Computed values

(101)-oriented alpha-cristobalite SiO₂ with 4.9 Q3 Si-OH surface sites per nm², band of the rock of CH2 bonded to two C (mixed with the rock of CH3 bonded to C; one mode per cell) at the reacting site before the step O-Ru(EtCp)* + N2H4 → O-Ru(NHNH2)* + EtCpH (earlier: Ru(EtCp)(dmpd) binds at O-H and loses dmpd as Hdmpd; dmpd = 2,4-dimethylpentadienyl), 1.6 nm² cell | r2SCAN+rVV10 (remark: such values missed their lab check in r2SCAN+rVV10) | harmonic wavenumber: 789 cm-1 | harmonic wavenumber with D in place of H: 603 cm-1